According to HSE06, Sb incorporated on the Sn sublattice in SnCd3Te4 (I-42m) (1 in 4) (remark: doubtful: it includes the strain energy of another functional's geometry) has a substitution energy of 1.54 eV. At the r²SCAN level, Ge incorporated on the In sublattice (site 1 of 3) in In6Ir (P4/mmm) (1 in 24) (remark: doubtful) shows a substitution energy of 0.31 eV. At the SCAN+rVV10 level, Co incorporated on the Ag sublattice in silver indium selenide (R-3m) (1 in 7) (remark: doubtful: it includes the strain energy of another functional's geometry) shows a substitution energy of 0.89 eV. According to PET-OMat-S (machine-learned potential), Zn incorporated on the Pt sublattice in Pt4Mo (C2/m) (1 in 24) has a substitution energy of -0.46 eV. At the r²SCAN level, Ca substituting for Mg in SrMgCu2Ga2 (C2/m) (1 in 4) shows a substitution energy of 0.43 eV. At the PET-OMAD-S (machine-learned potential) level, As incorporated on the Te sublattice (site 2 of 4) in Ge7SSe2Te4 (Cm) (1 in 12) (remark: doubtful: it relaxed to a cell whose proportions differ from the given one's by over 8%) shows a substitution energy of 0.35 eV. At the r2SCAN+D3(BJ)-ATM level, Cd incorporated on the In sublattice (site 2 of 3) in In5Se6 (C2/m) (1 in 15) shows a substitution energy of -0.17 eV. At the PBEsol level, Ag incorporated on the Fe sublattice (site 3 of 4) in Pt2CoFe9 (P4/mmm) (1 in 18) shows a substitution energy of 0.91 eV. At the HSE06 level, Bi substituting for As in Sc4Sb2AsTe (P2/m) (1 in 4) shows a substitution energy of 1.35 eV. At the PET-OMAD-S (machine-learned potential) level, Sb incorporated on the Sn sublattice (site 1 of 2) in Sn3AgPd12 (P4/mmm) (1 in 6) shows a substitution energy of 0.42 eV. At the r2SCAN+rVV10 level, Co substituting for Ir (9-fold site) in Ir5Sn7 (I4mm) (1 in 15) shows a substitution energy of 0.84 eV. At the PET-OMAD-S (machine-learned potential) level, K incorporated on the Ba sublattice (6-fold site) in Ba2Ca2PBiO (I4mm) (1 in 10) shows a substitution energy of 1.39 eV. According to r2SCAN+D3(BJ), Cu incorporated on the Cd sublattice in cadmium indate (I4_1/amd) (1 in 4) has a substitution energy of 2.44 eV. At the mBEEF level, Pb incorporated on the Sr sublattice (10-fold site) in palmierite-type strontium orthovanadate (1 in 6) (remark: doubtful: it includes the strain energy of another functional's geometry) shows a substitution energy of 4.77 eV. According to PBEsol, Co incorporated on the Cu sublattice in Cu2La2O5 (Pbam) (1 in 8) (remark: doubtful: the cells may be in different spin or electronic states, so their differences needn't come from the stated change) has a substitution energy of -0.37 eV. At the r²SCAN level, Ga incorporated on the Pt sublattice in PtZr2S6 (P-3m1) (1 in 4) (remark: doubtful: it includes the strain energy of another functional's geometry) shows a substitution energy of 0.46 eV. At the r2SCAN+rVV10 level, W incorporated on the Ti sublattice (next to 4 Ru and 4 Ti) in RuTi3 (Fm-3m) (1 in 24) shows a substitution energy of 0.79 eV. According to SevenNet-l3i5 (machine-learned potential), Li substituting for Ta in beta-TaNO (P21/c) (1 in 8) has a substitution energy of 6.14 eV. According to BLYP, Mg incorporated on the Nb sublattice in A15 triniobium aluminide (Pm-3n) (1 in 24) (remark: doubtful: it includes the strain energy of another functional's geometry) has a substitution energy of 0.26 eV. According to PBEsol, Ca substituting for Ba in BaMg2 (P63/mmc) (1 in 12) has a substitution energy of 0.05 eV. According to r2SCAN+rVV10, substitutional Pt (site 1 of 2) in copper (C2/m) (1 in 27) (remark: doubtful: it includes the strain energy of another functional's geometry) has a substitution energy of -0.60 eV. According to r²SCAN, Cl incorporated on the Se sublattice (site 1 of 2) in Hg4SSe3 (Pmn2_1) (1 in 12) has a substitution energy of -0.23 eV. According to r²SCAN, Na incorporated on the Ba sublattice in cubic barium zirconate (1 in 8) has a substitution energy of 5.23 eV. At the LDA level, I incorporated on the Te sublattice in LiNaCs2Te2 (P-4m2) (1 in 8) (remark: doubtful: it includes the strain energy of another functional's geometry) shows a substitution energy of 0.44 eV.